Calculated properties

## gaseous MgH(NMe2), name: (dimethylamido)hydridomagnesium
binary-encounter-Bethe (BEB) theory on G0W0 levels//ωB97X-D3(BJ) results
remark: not checked against measurements
electron-impact total ionization cross section (TICS) at 8 eV: 0.0462 Å²
electron-impact total ionization cross section (TICS) at 10 eV: 0.479 Å²
electron-impact total ionization cross section (TICS) at 12 eV: 1.23 Å²
electron-impact total ionization cross section (TICS) at 15 eV: 2.76 Å²
electron-impact total ionization cross section (TICS) at 20 eV: 5.65 Å²
electron-impact total ionization cross section (TICS) at 30 eV: 9.41 Å²

## fragmentation of surface-bound SiH3SiH2SiH2 into SiH2SiH2 and SiH3 adsorbates on NiSi(010) (Ni and Si in the terminating layer, unit cell edges b < a < c)
harmonic transition-state theory on RPBE//rev-vdW-DF2 results
remark: a pose with a barely broken bond is lower
log10 of the reverse rate constant in s⁻¹ at 300 °C, per site at unit coverages: 4.7

## gaseous HO2, name: hydroperoxyl radical
binary-encounter-Bethe (BEB) theory on G0W0 levels//ωB97X-D3(BJ) results
remark: not checked against measurements
electron-impact total ionization cross section (TICS) at 12 eV: 0.0102 Å²
electron-impact total ionization cross section (TICS) at 15 eV: 0.227 Å²
electron-impact total ionization cross section (TICS) at 20 eV: 0.754 Å²
electron-impact total ionization cross section (TICS) at 30 eV: 1.83 Å²
electron-impact total ionization cross section (TICS) at 50 eV: 2.98 Å²
electron-impact total ionization cross section (TICS) at 70 eV: 3.43 Å²

## ZrO2:Se in the polar Pca21 orthorhombic phase, 1.56% anion-site substitution, Zr32O63Se cell at zero stress, coherent polarization reversal along the Pbcm pathway, O ions moving across the cation planes
r²SCAN+rVV10 results
remark: this method missed its lab check; real films switch at far lower fields
Ec,int from the path's maximum slope, forward direction: 11.9 MV/cm
Ec,int from the path's maximum slope, backward direction: 11.9 MV/cm

## gaseous Zn4(C4H10NO)4(Me)4 (C4H10NO has SMILES CCN([O-])CC), from the crystal with space group P21/c, 4 formula units per primitive cell
rev-vdW-DF2 results
μ: 1.73 D
⟨Zn–O⟩: 2.071 Å
⟨Zn–C⟩: 1.975 Å
⟨Zn–N⟩: 2.158 Å

## gas-phase reaction of Sn(CH3)4 with CH3C(O)OH to form Sn(CH3C(O)O)(CH3)3 by proton transfer and CH4 elimination
transition-state theory with Eckart tunneling on ωB97M-V//ωB97X-D3(BJ) results
remark: this method missed its lab check on rates
log10 of the ratio of reaction rate to collision rate at 100 °C in the high-pressure limit: -19.2
log10 of the ratio of reaction rate to collision rate at 200 °C in the high-pressure limit: -16.3
log10 of the ratio of reaction rate to collision rate at 300 °C in the high-pressure limit: -14.4
log10 of the ratio of reaction rate to collision rate at 400 °C in the high-pressure limit: -13.0

## near-interface Ga vacancy, SiO2 on the polar faces of GaN, 6.0 Å into GaN from interface 1, Ga-polarity (0001) face of GaN touching SiO2, 4 bonds to N
HSE results
remark: one site in one model; not converged with the cell's size; an unsure charge correction; this method missed its lab check
vertical charge transition level above the GaN VBM (charge -2 → -3): 2.86 eV
lattice relaxation energy following the vertical -2 → -3 transition: 0.69 eV
vertical charge transition level above the GaN VBM (charge -3 → -2): 1.63 eV
lattice relaxation energy following the vertical -3 → -2 transition: 0.54 eV
ΔQ between the relaxed geometries of charge states -2 and -3: 1.9 amu^½ Å

## bismuth-doped InSb (F-43m) with a dopant concentration of 2.3×10²⁰ atoms/cm³ (1.56% of the antimony replaced), ordered doping with neutral centers, lattice parameters constrained to undoped r2SCAN+rVV10 values, excluding spin-orbit coupling
r²SCAN results
remark: not checked against measurements
shift of the valence band maximum on doping, referenced to the host atomic cores: 0.008 eV
VBM spectral weight: 100 %
projection of the VBM state onto Bi: 1.4 %
host-core-aligned shift of the conduction band minimum (CBM) with doping: -0.012 eV
spectral weight retained by the conduction band edge: 100 %
CBM weight on Bi: 0.7 %

## CoH(PF3)4* dissociation to CoH(PF3)3* and PF3* on the Si-terminated CoSi2(111) surface at a precoverage of 8.1 H nm⁻², in-plane cell area 1.49 nm²
rev-vdW-DF2 results
remark: this method missed its lab check on clean surfaces' barriers; the layer has a lower arrangement that the search missed; only an estimate, as no saddle converged
forward activation barrier from the adsorbed reactant: 1.63 eV
apparent activation barrier, referenced to the gas-phase reactant: 0.89 eV
transition-state energy relative to that on the clean surface, both referenced to the gas phase: -0.20 eV

## wurtzite GaN, Ga-site Mn, defect conc. 1E20/cm3, q = +2, 2 unpaired e⁻, excl. free-carrier scattering
r²SCAN + T-matrix and Boltzmann transport results
remark: this method missed its lab check on dopants that give free carriers; the defect's scattering is probably a little low; leaves out scattering by the defect's spin or reorientation; the change in the bonds probably reaches beyond the atoms calculated
κL (⊥ c, 300 K): 159 W/m-K
c-axis lattice thermal conductivity κL at 300 K: 152 W/m-K

## hydroxyl-covered (0001) facet of hexagonal-phase La2O3 (10.0 OH/nm²), band of the O-H stretch of hydrogen-bonded OH bonded to three La (one mode per cell) at the reacting site after the step O-H* + O-HfCl3* → (O)2HfCl2* + HCl (earlier: HfCl4 binds at O-H and loses Cl as HCl), in-plane cell area of 1.2 nm²
r²SCAN+rVV10 results
remark: not checked against measurements; one of several forms of this termination; the product may have lower forms
IR band intensity per simulation cell (electric field along the surface normal): 52 km/mol

## amorphous In-Zn mixed oxide with a molar In-to-Zn ratio of 2:1, O atom (bonded to 1 In and 3 Zn; 3.69 Å from the defect) at interstitial H (charge -1; as a hydroxyl; nearest metals Zn at 2.2 Å, In at 2.3 Å, In at 2.4 Å, In at 2.6 Å and Zn at 2.7 Å)
r²SCAN results
remark: not checked against measurements; a learned potential made the glass; it may ionize in a larger cell; metals trap two of the electrons, and in HSE06 such forms are almost never as stable as charge +1; includes a lasting rearrangement of the glass; without the cell's charged background, about 0.2 eV higher per unit of positive charge; with the core hole its sign may differ
initial-state oxygen 1s core-electron binding energy minus its mean value in the film without defects: 0.51 eV
O 1s binding energy shift in the initial-state approximation, relative to the same atom without the defect: -0.01 eV

## the reaction CH3OH* → CH3O* + H* on Ru(10-15) precovered with 2.2 tmm per nm², 1.35 nm² cell, tmm: trimethylenemethane
harmonic transition-state theory on RPBE//rev-vdW-DF2 results
remark: the layer has a lower arrangement that the search missed; counts from the reactant's rearranged layer; the top may be too high, as its layer is in a higher form than the reactant's; the search may have missed a lower arrangement of the layer; any barrier to entering the layer is left out
log10 of the reactive uptake coefficient at 300 °C, excluding site blocking by the layer: -4.1

## wurtzite Al0.67Sc0.33N(0001) capacitor with short-circuited Mo(110) electrodes, 8 cation planes thick, ordered alloy with zigzag chains of the rarer cation, bcc Mo strained to fit the film, abrupt single-domain model, with Hf in place of all the outermost cations at its top interface, polarized toward the top interface, planes counted from the interface that the polarization points away from
r²SCAN+rVV10 results
remark: not checked against measurements
LDOS at EF (cation plane 1): 0.041 per eV per cation
LDOS at EF (cation plane 2): 0.0049 per eV per cation
LDOS at EF (cation plane 3): 0.00063 per eV per cation
LDOS at EF (cation plane 4): 0.00011 per eV per cation
LDOS at EF (cation plane 5): 0.00020 per eV per cation
LDOS at EF (cation plane 6): 0.0014 per eV per cation

## clean (0001) surface of cobalt, surface Co atom (bonded to 9 Co, and to Zr of the adsorbate; 0.2 Å below the adsorbate-free surface's top heavy atom) beside intact adsorbed ZrCl4, areal coverage of 1.19 per square nanometer
RPBE ΔSCF on r²SCAN+rVV10 geometries results
remark: its lab check passed, but had no case like this; about the mean of a spin-split line
Co 2p3/2 CLS relative to the substrate component: 0.10 eV

## gaseous VMe3, name: trimethylvanadium
binary-encounter-Bethe (BEB) theory on G0W0 levels//ωB97X-D3(BJ) results
remark: not checked against measurements
electron-impact ionisation rate coefficient for Maxwellian electrons at kT = 2 eV: 5.3e-16 m³/s
electron-impact ionisation rate coefficient for Maxwellian electrons at kT = 3 eV: 3.9e-15 m³/s
electron-impact ionisation rate coefficient for Maxwellian electrons at kT = 5 eV: 2.3e-14 m³/s
electron-impact ionisation rate coefficient for Maxwellian electrons at kT = 10 eV: 1.1e-13 m³/s

## C-type Y2O3, O-site N complexed with Y-site Al, charge 0, spin 1/2, on the Y site with 6 O at a mean 2.28 Å, about C1 symmetry, nucleus: O with 1 Al at 1.85 Å and 3 Y at 2.33 to 2.41 Å, 2.9 Å from the atom with the most spin
r²SCAN on HSE06 geometries results
e²qQ/h for ¹⁷O: -1.46 MHz
Voronoi spin population of the atom: 0.021 electrons

## a-InGaZnO4, reaction In-O + H2 → In-H + H-O of one molecule with one In-O bond, product, typical 2.19 Å bond, attacked In [6 O], leaving O [4 In, 108°, 112° and 139° to the bond]
r²SCAN+rVV10 results
remark: a learned potential made the glass; other bonds change too; reducing the cations instead may be far more favourable
separation between the In under attack and the departing O: 3.05 Å
r(In_attacked–H_mol) for the molecule's attacking atom: 1.75 Å
distance between the attacking H of the molecule and the transferred H: 1.29 Å
distance of the transferred hydrogen atom from the leaving oxygen atom: 1.00 Å

## β-Ga2O3, Ga-site Mg complexed with Ga-site Mg, charge +1, spin 3/2, on the Ga site with 6 O at a mean 2.00 Å and the Ga site with 6 O at a mean 2.00 Å, about C1 symmetry, nucleus: Ga with 4 O at 1.81 to 1.91 Å, 3.63 Å from the atom with the most spin
DD-PBE0 on HSE06 geometries results
remark: the isotropic part lacks core polarization
gallium-69 contact hyperfine constant: -26.7 MHz
dipolar hyperfine coupling T(⁶⁹Ga) (A∥ = A_iso + 2T): 0.76 MHz

## vacancy-compensated Tb-doped Pca2₁ Hf0.5Zr0.5O2, Tb on 6.25% of cation sites and vacancies on 1.56% of O sites, fully relaxed, one Hf15Zr15Tb2O63 special quasirandom structure (SQS), single-domain, x_1 along the long axis and x_3 along P, with P referenced to fluorite
HSE results
remark: not checked against measurements
C11: 346 GPa
C22: 392 GPa
C33: 390 GPa
C23: 128 GPa
C13: 104 GPa
C12: 136 GPa

## hexagonal wurtzite GaN with 2.08% anion-site P doping, supercell of Ga48PN47, σij = 0 for all components
r²SCAN+rVV10 results
crystallographic density: 6.094 g/cm³
effective polar phonon frequency for E ⊥ c: 551 cm⁻¹
effective polar phonon frequency parallel to c: 528 cm⁻¹

## amorphous SiO2 on amorphous InGaZnO4 (model 2), Si atom (bonded to 3 O at 1.62 Å and 1 N at 1.67 Å; bonded to the added N; 3.2 Å into the amorphous SiO2 from the interface) at an O vacancy with added N (charge -1; 1.7 Å into the amorphous SiO2 from the interface) in a stack
r²SCAN ΔSCF on HSE06 geometries results
remark: atoms' shifts narrowly missed their lab check; one small model of the interface; the frozen core made Si's shifts 12% too large in test molecules
ΔEB(Si 2p) referenced to the average line position inside the a-SiO2 layer without the defect: -1.36 eV

## p(2×2)-O on Ir(111) at a quarter monolayer in fcc hollows, band of the twist of CH2 bonded to C and Ir (mixed with the bend of CH bonded to two C and Pt; one mode per cell) at the reacting site after the step Pt(MeCp)Me3 → C9H15Pt* + H* (Pt(MeCp)Me3 dissociates at a C-H bond of the ring's methyl), in-plane cell area of 1.0 nm²
rev-vdW-DF2 results
remark: such values missed their lab check in r2SCAN+rVV10; the product may have lower forms
ν̃_harm: 1040 cm⁻¹

## diamond-cubic Ge, O in an interstitial position complexed with substitutional Si, at the measured lattice, charge 0, Cs symmetry, local vibrational mode: the 2nd highest of 4
r²SCAN results
ν_harm: 497 cm⁻¹
harmonic vibrational frequency (64-site supercell, single k-point): 492 cm⁻¹
ω_harm (defect ²⁸Si → ³⁰Si): 489 cm⁻¹
harmonic vibrational frequency with ¹⁸O substituted for ¹⁶O at the defect O atom: 489 cm⁻¹